Computed values

1. Cr_W point defect in suspended monolayer 2H-WSe$_{2}$: r2SCAN+rVV10 most stable charge state for E$_{F}$ at midgap 0.00 e